DFT results

crystal; space group; system; functional; remark; result
gahnite (zinc aluminate); -; Al-site Ir (Ir_Al), 1 in 8; hybrid DFT (HSE06); -; "calculated width of the largest electronic gap close to EF 3.758 eV; calculated energy of the lowest unoccupied state relative to the highest occupied state 3.758 eV"
GaAcF6; R-3m, #166; (11-20) surface plane, 10.7 Å film; r2SCAN+D4; -; ionization potential 9.42 eV
monazite-type BiPO4; P21/c; Si substituting for P, 12.5% Si; hybrid DFT (HSE06); doubtful: the run may have ended in a false, metastable or unconverged electronic or spin state; calculated energy of the lowest unoccupied state relative to the highest occupied state 0.000 eV
La2AsTe; R-3m, #166; (11-20) surface plane, 11.0 Å film; DFT (r2SCAN); -; surface energy 0.99 J/m²
VNiO4; C2/c, #15; -; DFT (r2SCAN); -; electron effective mass m* 2.39 mₑ
GeSi5C5Sn; Pm; Sb substituting for Sn, 1 in 4; HISS; -; electronic DOS in a window of about ±0.4 eV centered on the Fermi energy 0.065 states/eV per atom
LaZn2GaGe; P4/nmm; neutral Ge-on-Ga antisite, 40-atom cell; r2SCAN+D3(BJ)-ATM+SOC; -; electronic DOS in a window of about ±0.4 eV centered on the Fermi energy 0.235 states/eV per atom
Co2Pt3Ni4; C2/m; Ag substituting for Pt (next to 3 Co, 7 Ni and 2 Pt), 1 in 12; DFT (PBEsol); -; "electronic DOS in a window of about ±0.4 eV centered on the Fermi energy 1.211 states/eV per atom; degree of spin polarisation around EF -54.50 %; net magnetic moment of the simulation cell (spin only) 29.44 Bohr magnetons; largest local spin magnetic moment μ_spin 1.885 Bohr magnetons"
Ga2SSe2; Cc, #9; neutral S monovacancy (V_S), 30-atom cell, from the pure elements; PET-OMat-S+D3(BJ) (machine-learned potential); -; E_form 1.76 eV
YTOS (Y2Ti2O5S2); I4/mmm, #139; (101) surface plane, 7.4 Å film; DFT (PBEsol); -; electron affinity 3.74 eV
IrGe2; Fm-3m; Sb substituting for Ge, 1 in 16; hybrid DFT (HSE06); -; electronic DOS in a window of about ±0.4 eV centered on the Fermi energy 0.352 states/eV per atom
HfZrGa2; I41md; -; HISS; -; electronic DOS in a window of about ±0.2 eV centered on the Fermi energy 0.338 states/eV per atom
Zn2AgCu3Si2S8; P1, #1; -; DFT (PBEsol); -; formation energy per atom -0.56 eV/atom
YMg2Sr; P4/mmm, #123; -; DFT (r2SCAN); -; formation energy per atom -0.07 eV/atom
Co3Ru2; C2/m, #12; (100) surface plane, 3.6 Å film; DFT (PBEsol); -; "electronic DOS in a window of about ±0.2 eV centered on the Fermi energy 1.664 states/eV per atom; degree of spin polarisation around EF -22.74 %; largest local spin magnetic moment μ_spin 1.734 Bohr magnetons"
Hf2Sc7; P-31m, #162; -; DFT (r2SCAN); -; electronic DOS in a window of about ±0.4 eV centered on the Fermi energy 1.491 states/eV per atom
Mg4CuIn; C2/c; -; DFT (PBEsol); -; B0 46 GPa
Co4Nb2ZrGe4; Immm, #71; -; SevenNet-0 (machine-learned potential); -; "shear sound speed (polycrystalline) 2.270 km/s; Debye characteristic temperature from elastic data 312.9 K"
AlInSrTe4; P4/nbm, #125; -; TM; doubtful: it includes the strain energy of another functional's geometry; formation energy per atom -0.81 eV/atom
MoZrSi; Pnma, #62; (010) surface plane, 7.0 Å film; DFT (r2SCAN); -; electronic DOS in a window of about ±0.2 eV centered on the Fermi energy 0.557 states/eV per atom
NaSnF2Cl; P21/m; neutral Cl vacancy, 30-atom cell; optPBE-vdW; -; "net magnetic moment of the simulation cell (spin only) 1.001 Bohr magnetons; largest local spin magnetic moment μ_spin 0.300 Bohr magnetons"
Ag3Au3Mg2; Immm, #71; (010) surface plane, 9.6 Å film; hybrid DFT (HSE06); doubtful: it includes the strain energy of another functional's geometry; surface energy 0.74 J/m²
IrMn2; -; film with its surfaces parallel to the (010) planes, about 7 Å thick, with Co for the outermost Ir; hybrid DFT (HSE06); -; "electronic DOS in a window of about ±0.2 eV centered on the Fermi energy 0.308 states/eV per atom; degree of spin polarisation around EF -5.63 %; largest local spin magnetic moment μ_spin 4.177 Bohr magnetons"
YbCuSb2; -; (100) film, about 13 Å thick, with Lu for the outermost Yb; hybrid DFT (HSE06); -; calculated electronic band gap 0.00 eV
Nb2TaTiC3; R3m, #160; -; rMS-RPBEl; -; electronic DOS in a window of about ±0.2 eV centered on the Fermi energy 0.498 states/eV per atom
Ga3In3Se4Te2; Cm, #8; two-dimensional structure, 2 layers; r2SCAN+D3(BJ); doubtful; electron affinity 4.05 eV
Zr5Ti3N8; P2/m; neutral Ti vacancy (site 3 of 3), 32-atom cell, from the pure elements; MACE-MPA-0 (machine-learned potential); -; E_form 3.42 eV
CuPd2Sc3; P-3m1, #164; (10-10) surface plane, 8.0 Å film; hybrid DFT (HSE06); -; electronic DOS in a window of about ±0.2 eV centered on the Fermi energy 0.620 states/eV per atom
Mg2Hf2Pt3; R-3m; -; DFT (PBEsol); -; "elastic stiffness c33 144.6 GPa; elastic stiffness c44 47.77 GPa; Poisson's ratio from the Hill-averaged bulk and shear moduli 0.335; polycrystalline P-wave velocity 3.839 km/s; shear sound speed (polycrystalline) 1.914 km/s; Debye characteristic temperature from elastic data 241.0 K"
CuHg2GaTe4; I-4; Zn substituting for Cu, 1 in 5; optB86b-vdW; doubtful: it includes the strain energy of another functional's geometry; substitutional energy -0.29 eV
NbTaSi3C5; P3m1, #156; neutral Ta interstitial (Ta_i), 40-atom cell; DFT (PBEsol); -; electronic DOS in a window of about ±0.4 eV centered on the Fermi energy 0.325 states/eV per atom
SiP; R-3m; sheet, 1 layer; vdW-DF2; -; electron affinity 4.04 eV